Calculated properties

| Formula | Space group | System | Theory | Remark | Result |
|---|---|---|---|---|---|
| Zr5Ir3 | P6_3/mcm | relaxed using the r2SCAN functional | r2SCAN+SOC | - | average Fermi velocity 2.38 ×10⁵ m/s |
| wurtzite Al0.67Sc0.33N(0001) thin-film capacitor with its top and bottom Pt(111) electrodes shorted together | - | 6 cation monolayers, chemically ordered with zigzag rows of the minor cation, single-domain state, abrupt contacts to fcc Pt strained onto the film | r2SCAN+rVV10 | not checked against measurements | minor principal strain imposed on the electrode to fit the film (positive in tension) 1.3 %; major principal strain imposed on the electrode to fit the film (positive in tension) 1.8 % |
| HfF4 in the amorphous phase | - | reaction Hf* + F* + C2H6(g) → Hf(C2H5)* + HF(g) at a top Hf atom (originally bonded to 6 F), 1.39 nm² slab cell | RPBE//r2SCAN+rVV10 | not checked against measurements; one site of one small amorphous model | ligand-uptake reaction energy 2.36 eV |
| HfCp2Me2 adsorbed on 4H-SiC(0001), with one OH on each top Si atom | - | not dissociated, surface concentration 1.02E14 cm-2 | r2SCAN+rVV10 | an idealized termination | net QTAIM charge of the adsorbate 0.01 e; adsorbate-induced shift of the vacuum level 0.20 eV |
| AlN(0001) with every outermost Al atom capped, 75% by NH2 and 25% by NH3 | - | reaction N-H* + MoOCl4 → N-MoCl4(OH)*, A = 1.00 nm², P = 10 Pa | transition-state theory on rev-vdW-DF2//r2SCAN+rVV10 | this method missed its lab check on sticking probabilities; an electron probably moves on adsorption; other bonds change too; the adsorbed molecule is an ion; the polar slab has an unscreened field; the product can fall back, so it assumes a further step that takes 1 s; with estimated vibrations | log10 of the net rate per site in s⁻¹ at 150 °C, for this reaction in the absence of competing ones -7.6; log10 of the net rate per site in s⁻¹ at 250 °C, for this reaction in the absence of competing ones -8.8; log10 of the net rate per site in s⁻¹ at 350 °C, for this reaction in the absence of competing ones -9.7; log10 of the net rate per site in s⁻¹ at 450 °C, for this reaction in the absence of competing ones -10.3 |
| non-crystalline InGaZnO4 | - | Ga atom (bonded to 4 O; to 5 O without the defect; 2.88 Å from the defect) at interstitial H (charge -1; as a hydroxyl; nearest metals Zn at 2.2 Å, Zn at 2.4 Å, In at 2.8 Å, Ga at 2.9 Å and Zn at 3.1 Å) | r2SCAN | such values missed their lab check; a learned potential made the glass; metals trap two of the electrons, and in HSE06 such forms are almost never as stable as charge +1; includes a lasting rearrangement of the glass | ⁷¹Ga quadrupole coupling C_Q (eQV_zz/h) 5.6 MHz; EFG tensor asymmetry 0.78 |
| Rh(CH2CHCH2)2 adsorbed on Rh(111) | - | - | RPBE//rev-vdW-DF2 | the same calculation in rev-vdW-DF2 missed its lab check | formation energy (reference species: Rh(s), CH4(g), H2(g)) 7.11 eV |
| clean (110) facet of W | - | (dimethylamino)trimethylsilane adsorbed, in-plane cell area 1.13 nm² | transition-state theory on r2SCAN+rVV10 | - | Arrhenius parameter Ea of molecular desorption at 250 °C 1.33 eV; lg(A/s⁻¹) for desorption of the undissociated molecule, T = 250 °C 19.1; log10 of the molecular desorption rate constant in s⁻¹ at 150 °C 3.1; log10 of the molecular desorption rate constant in s⁻¹ at 250 °C 6.2; log10 of the molecular desorption rate constant in s⁻¹ at 350 °C 8.3; log10 of the molecular desorption rate constant in s⁻¹ at 450 °C 9.7 |